First-principles data

SrCa2Zn3 (P4/mmm) | DFT (r2SCAN) | electronic density of states near the Fermi level (within about 0.2 eV): 0.685 states/eV per atom
CaPtGa2, slab model of the (010) surface, about 10 Å thick, with Sr for the outermost Ca | DFT (r2SCAN) | electronic density of states near the Fermi level (within about 0.2 eV): 0.426 states/eV per atom
KRh2P2 (I4/mmm), (100) surface plane, 7.8 Å film | WC | electronic density of states near the Fermi level (within about 0.2 eV): 0.684 states/eV per atom
Sc3PtGa5 (P-62m) | HSEsol | electronic density of states near the Fermi level (within about 0.2 eV): 0.184 states/eV per atom
SrPdP (P6_3/mmc), (11-20) surface plane, 4.1 Å film | TM (remark: doubtful) | electronic density of states near the Fermi level (within about 0.2 eV): 0.766 states/eV per atom
Ba3SrPt3 (R-3), (11-20) surface plane, 9.3 Å film | DFT-PBEsol | electronic density of states near the Fermi level (within about 0.2 eV): 0.550 states/eV per atom
Zr3Ir2PdAl3, slab model of the (10-10) surface, about 12 Å thick (on the ordered crystal's own axes), with Hf for the outermost Zr | DFT (LDA) | electronic density of states near the Fermi level (within about 0.2 eV): 0.652 states/eV per atom
LuCu2Si2 (I4/mmm), (100) surface, 5.8 Å film | HSEsol+SOC (remark: doubtful) | electronic density of states near the Fermi level (within about 0.2 eV): 0.333 states/eV per atom
V3Cr2 (I4/mmm) | BEEF-vdW | electronic density of states near the Fermi level (within about 0.2 eV): 1.241 states/eV per atom
MnSnSe4 (C2/m), isolated sheet, 2 layers | DFT (LDA) | electronic density of states near the Fermi level (within about 0.2 eV): 0.366 states/eV per atom | spin polarization near the Fermi level: -2.50 % | largest local magnetic moment (spin contribution): 2.734 μB
Zr2ZnIn (P4/mmm), (110) surface plane, 4.3 Å film | hybrid DFT (HSE06) | electronic density of states near the Fermi level (within about 0.2 eV): 1.256 states/eV per atom
Ni2CuIn2 (P3m1), (11-20) surface plane, 6.3 Å film | DFT (LDA) | electronic density of states near the Fermi level (within about 0.2 eV): 0.629 states/eV per atom
CoAuSn4, slab model of the (10-10) surface, about 8 Å thick ({211} on the underlying cubic axes), with In for the outermost Sn | optB86b-vdW (remark: doubtful: a label or description may not fit the structure that was computed) | electronic density of states near the Fermi level (within about 0.2 eV): 0.611 states/eV per atom
Y3Rh2NiIn3 (P-62m), (10-10) surface, 19.3 Å film | HISS | electronic density of states near the Fermi level (within about 0.2 eV): 0.472 states/eV per atom
CoNiCuAl (F-43m), (110) surface plane, 4.0 Å film | DFT-PBEsol | electronic density of states near the Fermi level (within about 0.2 eV): 1.217 states/eV per atom | spin polarization near the Fermi level: -62.33 % | largest local magnetic moment (spin contribution): 1.146 μB
Pt5NiGe3 (Amm2) | DFT (r2SCAN) | electronic density of states near the Fermi level (within about 0.2 eV): 0.262 states/eV per atom
YScAuAg (P4mm) | DFT (r2SCAN) | electronic density of states near the Fermi level (within about 0.2 eV): 0.630 states/eV per atom | mean magnitude of the group velocity on the Fermi surface: 5.001 10⁵ m/s
V5Cr4Zn (P4/mmm), (110) surface, 6.2 Å film | DFT (r2SCAN) | electronic density of states near the Fermi level (within about 0.2 eV): 1.064 states/eV per atom
LaRhGe, slab model of the (11-20) surface, about 8 Å thick (on the ordered crystal's own axes) | DFT-PBEsol | electronic density of states near the Fermi level (within about 0.2 eV): 0.724 states/eV per atom
Nb5W4Mo (P4/mmm), (101) surface plane, 6.3 Å film | DFT-PBEsol | electronic density of states near the Fermi level (within about 0.2 eV): 1.039 states/eV per atom
Sr2Pd4As3 (I-4m2), (100) surface plane, 8.5 Å film | r²SCAN+D3(BJ)-ATM (remark: doubtful) | electronic density of states near the Fermi level (within about 0.2 eV): 0.469 states/eV per atom
IrRh2Al3 (P4/mmm) | DFT (r2SCAN) | electronic density of states near the Fermi level (within about 0.2 eV): 0.252 states/eV per atom
Y2PtIn, slab model of the (110) surface, about 10 Å thick (on the ordered crystal's own axes) | DFT (r2SCAN) | electronic density of states near the Fermi level (within about 0.2 eV): 0.609 states/eV per atom
YCo2Ge2 (I4/mmm), (100) surface plane, 3.9 Å film | DFT (r2SCAN) | electronic density of states near the Fermi level (within about 0.2 eV): 0.936 states/eV per atom